Calculated properties

YAl3N4 (space group Cm), Pd on Y's site, an ordered alloy
functional: DFT-r2SCAN
distance from the Pd atom to its nearest neighbour, N (charge -2): 2.07 Å
displacement of the Pd atom from the lattice site (charge -2): 0.54 Å
distance from the Pd atom to its nearest neighbour, N (charge -3): 2.10 Å
displacement of the Pd atom from the lattice site (charge -3): 0.67 Å

Pt/Mo(110) (single adatom, 3% biaxial tensile strain)
functional: r2SCAN+rVV10
distance to the nearest Mo atom (at the easiest hop's saddle): 2.46 Å
height above the clean surface's outermost atom (at the easiest hop's saddle): 1.90 Å
Bader charge (at the easiest hop's saddle): -0.81 e
magnitude of its Hirshfeld spin moment (at the easiest hop's saddle): 0.00 μB

SiH3Cl* dissociation to SiH2Cl* and H* on N(CH3)2-precovered (3.7 nm⁻²), Si-terminated C54-TiSi2(111), surface cell area 1.36 nm²
functional: rev-vdW-DF2
remark: not checked against measurements; an adsorbed state may be short-lived; it may split as it lands; the layer rearranges into a higher form than its reference, and a lower one may exist
reaction energy (each species adsorbed separately): -0.16 eV

HfC (space group No. 225), rhodium dopant on a carbon site
functional: DFT-r2SCAN
Bader charge of Rh: -1.51 e
magnetic moment of Rh: 0 μB
relaxation volume: 14.7 Å³
shortest Rh-Hf distance: 2.49 Å

reaction (EtCp)* → CH3CH2CCHCHCHCH* on Co/Si-terminated CoSi2(110)
functional: r2SCAN+rVV10//rev-vdW-DF2
remark: not checked against measurements
reaction energy (each species adsorbed separately): -0.14 eV

baddeleyite (ZrO2), zirconium self-interstitial, M_tot = 0 μ_B at q = 0, M_tot = 1 μ_B at q = -1, metastable state at q = 0
functional: HISS
mass-weighted displacement ΔQ between the charge states (0/-1): 8.98 amu^½ Å
largest displacement of an atom between the charge states (0/-1): 0.79 Å

alpha-quartz SiO2 (space group No. 154), magnesium dopant on a silicon site paired with a magnesium dopant on a silicon site, charge -1, spin 1/2, about C1 symmetry, nucleus: O with 1 O at 1.32 Å and 1 Mg at 2.25 Å, part of the defect and with the most spin
functional: DD-PBE0 on HSE06 geometries
isotropic ¹⁷O hyperfine coupling a: -71.0 MHz
axial ¹⁷O hyperfine coupling b (A∥ = a + 2b): -126 MHz
quadrupole coupling eQVzz/h of ¹⁷O: 19.6 MHz
net spin on the atom (in its Voronoi cell): 0.730 electrons

CuAu-I ordered In0.5Ga0.5As (space group No. 115), sulfur dopant on an arsenic site, atomically ordered alloy, global-minimum geometry for each charge state q
functional: DFT-HSE06
remark: not checked against measurements
relaxation volume (charge +1, Fermi level at the valence band top): -1.7 Å³
relaxation volume (charge +1, Fermi level at the conduction band bottom): 14.9 Å³
slope of the formation energy with tensile biaxial strain in the (001) plane (charge +1, Fermi level at the valence band top): -28 meV/%
slope of the formation energy with tensile strain under uniaxial stress along [100] of the tetragonal cell (charge +1, Fermi level at the valence band top, minimum over orientations): -19 meV/%
slope of the formation energy with tensile strain under uniaxial stress along [100] of the tetragonal cell (charge +1, Fermi level at the valence band top, maximum over orientations): -8 meV/%

C-doped cubic BN (F-43m) with 3.12% of the B sites substituted (2.7×10²¹ cm⁻³), neutral dopants in a periodic supercell, lattice constants fixed at the undoped r2SCAN values, 3m site symmetry
functional: DFT-r2SCAN
remark: not checked against measurements
mean linear lattice strain if the cell were freed: 0.110 %
linear lattice strain per dopant density: 0.42 Å³
theoretical change in the band gap from the dopants' lattice strain alone: -0.004 eV

TiB2 (space group No. 191), nitrogen interstitial, preferred site, N chemical potential from N2(g)
functional: r2SCAN+rVV10 on rescaled r2SCAN geometries
remark: not checked against measurements
solution energy (without zero-point energy): 4.57 eV
solution energy (with zero-point energy from r2SCAN): 4.63 eV

diffusion of the pair of substitutional Cu and a vacancy on Si sites in bulk C11b MoSi2
functional: DFT-r2SCAN
remark: not checked against measurements
migration barrier: 0.59 eV

clean Cu(111), surface Cu atom (bonded to 9 Cu, and to N of the adsorbate; 0.2 Å above the adsorbate-free surface's top heavy atom) beside intact adsorbed SiH2(NHtBu)2, coverage = 0.67/nm2
functional: PBEsol ΔSCF on r2SCAN+rVV10 geometries
remark: its lab check passed, but had no case like this
core-level Cu 2p3/2 binding energy (from the Fermi level, calibrated to one measured line): 932.59 eV
core-level Cu 2p3/2 binding-energy shift (relative to the substrate's own line): -0.22 eV

surface obtained by adding 7.3 H atoms per nm² to bare Al(111), recoil ejection of AlH from the surface, Al at z_top − 1.58 Å (z_top = highest atom), AlH kicked as one unit along the outward normal, bonded to the surface via 2 Al-Al and 3 Al-H, A = 0.83 nm², T = 0 K
functional: PBEsol on r2SCAN geometries
remark: the same calculation in r2SCAN missed its lab check on differences between elements' cohesive energies
frozen-atom removal energy (to take neutral AlH far away with every atom frozen): 4.58 eV

ordered Hf0.5Zr0.5O2 (space group No. 2), silver interstitial, ordered phase of the alloy
functional: DFT-HSE06
remark: a lower state may be missing; the carriers may be the host's own; this method missed its lab check on levels
zero phonon line (electron capture at charge +2): 3.89 eV
relaxation energy (electron capture at charge +2): 1.43 eV
mean phonon energy (electron capture at charge +2): 60 meV
classical barrier to nonradiative capture (electron capture at charge +2): 1.06 eV
emission peak if radiative (electron capture at charge +2): 2.46 eV
emission width at 300 K (electron capture at charge +2): 0.76 eV

reaction NiCp(NO)* → Ni(NO)* + (Cp)* on Al-terminated NiAl(100)
functional: r2SCAN+rVV10//rev-vdW-DF2
remark: this method puts whole depositions too far uphill; an adsorbate's ring lies on the surface, and has nearly left its metal
reaction energy (each species adsorbed separately): -0.15 eV

adsorbed Nb cluster of size n = 5 on Ti(0001), non-reacted adsorption configuration
functional: DFT-PBEsol
remark: the same calculation in r2SCAN+rVV10 missed its lab check; the program warned about an electronic state; the slab's magnetism may be an artefact
energy of the heaped or upright form less the flat-lying form: 0.80 eV

amorphous indium gallium zinc oxide with an atomic ratio of In:Ga:Zn = 1:4:1, O atom (bonded to 3 Ga; 2.55 Å from the defect) at an O vacancy holding two H (charge 0; as two H on metals; the missing O was bonded to 3 Ga and 1 Zn; nearest metals Ga at 1.7 Å, Ga at 2.0 Å, Ga at 2.4 Å, Zn at 2.7 Å and Ga at 3.5 Å)
functional: DFT-r2SCAN
remark: not checked against measurements; a learned potential made the glass; with the core hole its sign may differ
initial-state O 1s binding-energy shift (relative to its element's mean in the defect-free film): -0.56 eV
initial-state O 1s binding-energy shift (relative to the same atom without the defect): -0.26 eV

O₂Si-back-bonded Si dangling bond near the SiO2/Si(111) interface, 1.4 Å into the amorphous SiO2 from interface 1, total charge 0, reaction: Si-H → bare Si + H in a nearby bond
functional: r2SCAN + transition-state theory with a kT/h prefactor
remark: one path at one site in one model; the same calculation in HSE06 missed its lab check
log10 of the zero-point-corrected forward rate per second (at 125 °C): -28.8
log10 of the zero-point-corrected forward rate per second (at 400 °C): -11.5

V_Ga near the interface of SiO2 on polar GaN surfaces, 3.9 Å inside GaN from its N-polar (000-1) interface with SiO2 (interface 2), bonded to 4 N
functional: DFT-HSE06
remark: one site in one model; the defect moves or rebonds away from this site; this method missed its lab check
isotropic N-14 hyperfine coupling of the atom with the most spin (charge state +2): 53.2 MHz

a-In-Ga-O (cation ratio In:Ga = 3:1), mean spectrum of 8 random O atoms, defect-free, melt-quenched sample 7, broadened by 1 eV, energy scale aligned to the experimental peak of ZnO
functional: LAK with a full core hole on r2SCAN geometries
remark: such values missed their lab check; a learned potential made the glass
onset of the O K-edge absorption (where the cross-section reaches 0.25 Mb): 531.90 eV
centroid of the O K-edge absorption (over 528 to 548 eV): 538.39 eV
peak energy of the O K-edge absorption (1st of 2 peaks): 534.0 eV
peak energy of the O K-edge absorption (2nd of 2 peaks): 538.8 eV

initially adsorbate-free β-Ga2O3(010) surface in a rearranged configuration, at an adsorbed HCl loading of 15.3/nm², 1.37 nm² surface cell
functional: r2SCAN+rVV10
remark: a rebuilt layer, which a real surface needn't reach; from a provisional projection
mean ICOHP of the intact back bonds to O before the modification (lifted surface Ga bonded to 2 Cl of the added atoms): -5.23 eV

gaseous ScF, name: scandium monofluoride
functional: binary-encounter-Bethe (BEB) theory on G0W0 levels//ωB97X-D3(BJ)
remark: not checked against measurements; spin-contaminated
total electron-impact ionization cross section at 50 eV: 5.83 Å²
total electron-impact ionization cross section at 70 eV: 5.99 Å²
total electron-impact ionization cross section at 100 eV: 5.80 Å²
total electron-impact ionization cross section at 200 eV: 4.69 Å²
total electron-impact ionization cross section at 500 eV: 2.85 Å²
total electron-impact ionization cross section at 1000 eV: 1.76 Å²

H2PO4⁻-mediated Si–N bond breaking in the Si(NHSiH3)(OH)2-NHSiH3 cluster model of silicon nitride in water, 3 extra explicit H2O, [etchant] = 1 M, associative alternative to the lowest pathway found
functional: ωB97M-V/SMD//B3LYP-D4
remark: this method missed its lab check; ωB97M-V's Si-N barriers are far below those from measured etch rates
Gibbs energy barrier at 25 °C (largest rise from the reactants or any minimum reached first): 56.7 kJ/mol

aqueous conversion of [Sr(C5H7O2)(OH)(H2O)5] (square antiprismatic, singlet, ligand bound by 2 carbonyl O) to [Sr(C5H7O2)(OH)(H2O)5] (capped trigonal prismatic, singlet, ligand bound by 1 carbonyl O), ligand, in any protonation state: acetylacetonate
functional: ωB97M-V/SMD//B3LYP-D4 with 12 explicit outer waters and a learned potential's vibrations
remark: not checked against measurements; unsure by about 10 kJ/mol
standard Gibbs energy change at 25 °C: 8.0 kJ/mol

clean Ru(0001), band of the antisymmetric C-H stretch of CH3 bonded to three Ru (4 modes per cell) at the reacting site before the step AlMe2* → AlMe* + Me* (earlier: AlMe3 monomer dissociates at its bond to Me), cell area 1.0 nm²
functional: rev-vdW-DF2
remark: such values missed their lab check in r2SCAN+rVV10; one Me had left the Al atom beforehand, which the equation doesn't show; other bonds also changed, which the equation doesn't show
harmonic wavenumber (intensity-weighted mean): 2751 cm-1

reaction Ru(Me-amd)2* + H* → Ru(Me-amd)* + HMe-amd* on Al/Ru-terminated RuAl(110), HMe-amd: N,N'-dimethylacetamidine, Me-amd: N,N'-dimethylacetamidinate
functional: rev-vdW-DF2
remark: this method missed its lab check; the saddle is only one stage's, and another may be higher; the barrier may be far too high, as the path may not begin at the reactant's lowest pose; DFT didn't follow the whole path
activation barrier from the separately adsorbed reactants: 2.37 eV

otherwise H-passivated (111) surface of Si, band of the bend of SiH bonded to two Cl and Si (2 modes per cell) at the reacting site after the step SiHCl3(g) → SiHCl2* + Cl* (at two neighbouring top atoms (bare Si and bare Si)), cell area 1.2 nm²
functional: DFT-PBEsol
remark: not checked against measurements; the product may have lower forms; rough, from few k-points
infrared intensity (per cell, summed over both in-plane directions): 93 km/mol

zinc-blende CdTe (space group No. 216), nickel dopant on a cadmium site, M_tot = 2 μ_B at q = 0, M_tot = 1 μ_B at q = -1
functional: DD-r2SCAN
transition level above valence band (0/-1): 1.40 eV
transition level below conduction band (0/-1): 0.40 eV
experiment: CdTe (F-43m): defect level below the conduction band = 0.92 eV (for Ni, deep acceptor, Cd site)

monoclinic HfO2, carbon dopant on an oxygen site paired with a scandium dopant on a hafnium site, q = +1, 3-coordinate O site, point group C1
functional: PBEsol at r2SCAN's lattice
remark: the ground state's spin is unsure
bond length C-O (at the defect): 1.309 Å

CF4(ads) on Rh(100)
functional: rev-vdW-DF2
zero-point energy change on adsorption: 0.02 eV
net Bader charge on the adsorbate: -0.04 e
work function change on adsorption (one adsorbate per 1.16 nm²): -0.07 eV
highest harmonic wavenumber of the adsorbate: 1188 cm-1

2H-WSe2, nitrogen dopant on a selenium site, 2H polytype, at the measured lattice, charge 0, C3v symmetry, local vibrational mode: the 2nd highest of 3, 2-fold degenerate
functional: DFT-r2SCAN
harmonic wavenumber: 579 cm-1
harmonic wavenumber (from the fewer displacements used to compare functionals): 582 cm-1
harmonic wavenumber (¹⁵N in place of ¹⁴N at the defect's N): 560 cm-1

Ti5Si3 (space group No. 193), sulfur interstitial, S2 partial pressure of 1 bar, provided no compound precipitates
functional: RPBE on rescaled r2SCAN geometries
remark: not checked against measurements; beyond the dilute limit, so only a formal value
log10 of the solubility in S atoms per host atom (100 °C): 36.0
log10 of the solubility in S atoms per host atom (400 °C): 17.3
log10 of the solubility in S atoms per host atom (800 °C): 8.7